DFT results

HSE06 run on monoclinic HfO2 (P21/c), N on O's site, on the O site with 3 Hf neighbours at a mean 2.08 Å, net spin 1 μB at charge +4 and 0 μB at charge +3, in a metastable form at charge +3 (remark: it has rearranged away from the named sites; one charge is never the lowest (negative U); the host also self-traps holes; such barriers missed their lab check, and real ones can be far lower) finished: classical capture barrier from the configuration-coordinate curves (hole capture at charge +3) = 0.00 eV, Marcus capture barrier (hole capture at charge +3) = 0.00 eV
transition-state theory on HSE06-D3(BJ)//r2SCAN+rVV10 run on amorphous Al2O3 with 7.2×10¹⁴ OH/cm², reaction O-H* + HfI4 → O-HfI3* + HI, 1.11 nm² supercell, gas pressure 10 Pa (remark: r2SCAN+rVV10 missed its lab check on sticking probabilities; a higher saddle may lie on the way; a lower path may exist; includes a surface proton's move; one patch of a glass that a learned potential made; other bonds change too; the slab has a lower form) finished: Arrhenius activation energy of the reaction from the adsorbed state (250 °C) = 0.99 eV, log10 of the rate constant of the reaction from the adsorbed state in s⁻¹ (250 °C) = 2.9
HSE06 run on beta-Si3N4 (P63/m, #176), As_Si center, spin magnetic moments of 0 and 1 μB in charge states -1 and -2, respectively (remark: it has rearranged away from the named sites; one charge is never the lowest (negative U)) finished: mass-weighted displacement ΔQ between the charge states (-1/-2) = 3.27 amu^½ Å, largest displacement of an atom between the charge states (-1/-2) = 0.34 Å
transition-state theory on rev-vdW-DF2//r2SCAN+rVV10 run on TiN(111), with a full layer of O in the places of the next N, and H on one O in three, butylphosphonic acid adsorbed, 0.93 nm² cell (remark: not checked against measurements) finished: Arrhenius activation energy of molecular desorption (250 °C) = 1.49 eV, log10 of the rate constant of molecular desorption in s⁻¹ (150 °C) = 2.0, log10 of the rate constant of molecular desorption in s⁻¹ (250 °C) = 5.4, log10 of the rate constant of molecular desorption in s⁻¹ (350 °C) = 7.7, log10 of the rate constant of molecular desorption in s⁻¹ (450 °C) = 9.4